| Crystal | Space group | Functional | Result |
|---|---|---|---|
| rhombohedral Ba3Ta2O8 | R-3m | DFT-r2SCAN | basal-plane hole effective mass 5.1 m_0; hole effective mass along [001] 3.5 m_0 |
| hexagonal Zr4CuInN2 | P-6m2 | DFT-r2SCAN | mean atomic volume 16 Å³/atom |
| rhombohedral Ti3Al2 | R-3m | DFT-r2SCAN | unscreened free-electron (Drude) plasma energy 3.02 eV; unscreened plasma energy (minimum over polarisation directions) 2.94 eV; lowest plasmon energy ħω_pl 16.38 eV; solar absorptance α_s (opaque) 46 %; VLT (10 nm film) 22 %; width of the photon-energy range with hyperbolic dispersion 0.00 eV |
| triclinic C8H21NO3Se | P-1 | r2SCAN+rVV10 shifted to the HSE06 gap | refractive index at 589 nm for light polarized at 34° to b 1.60; n(589 nm) at 46° from the a axis 1.64; refractive index at 589 nm at 37° to the c axis 1.67 |